non-crystalline In–Ga–Zn oxide with [In]:[Ga]:[Zn] = 4:1:1, O atom (bonded to 2 In and 1 Ga; 3.89 Å from the defect) at interstitial H (charge -1; as H on metal; nearest metals Zn at 1.8 Å, In at 1.8 Å, Zn at 3.2 Å, Ga at 3.4 Å and Ga at 3.7 Å) | HSE06 on r2SCAN geometries (remark: such values missed their lab check; a learned potential made the glass; usually not the lowest form at this charge; includes a lasting rearrangement of the glass) | ¹⁷O quadrupole coupling constant (C_Q): 5.63 MHz